r²SCAN run on hexagonal DyPt2In [P63/mmc] finished: N_5d(EF) of Dy in states/(eV·Dy atom) = 0.58, N_5d(EF) of Pt in states/(eV·Pt atom) = 0.22, N_5s(EF) of In in states/(eV·In atom) = 0.048, N_5p(EF) of In in states/(eV·In atom) = 0.74
r²SCAN run on L21 CeCu2In finished: N_5d(EF) of Ce in states/(eV·Ce atom) = 0.41, N_4f(EF) of Ce in states/(eV·Ce atom) = 2.26, N_3d(EF) of Cu in states/(eV·Cu atom) = 0.084, N_5s(EF) of In in states/(eV·In atom) = 0.009, N_5p(EF) of In in states/(eV·In atom) = 0.32
r²SCAN run on tetragonal Ca2Ag3InSn4 [P-4m2] finished: N_3d(EF) of Ca in states/(eV·Ca atom) = 0.17, N_4d(EF) of Ag in states/(eV·Ag atom) = 0.046, N_5s(EF) of In in states/(eV·In atom) = 0.010, N_5p(EF) of In in states/(eV·In atom) = 0.050, N_5s(EF) of Sn in states/(eV·Sn atom) = 0.044, N_5p(EF) of Sn in states/(eV·Sn atom) = 0.31
r²SCAN+rVV10 run on tetragonal TlTe [I4/mcm] finished: N_6s(EF) of Tl in states/(eV·Tl atom) = 0.095, N_6p(EF) of Tl in states/(eV·Tl atom) = 0.042, N_5s(EF) of Te in states/(eV·Te atom) = 0.014, N_5p(EF) of Te in states/(eV·Te atom) = 0.42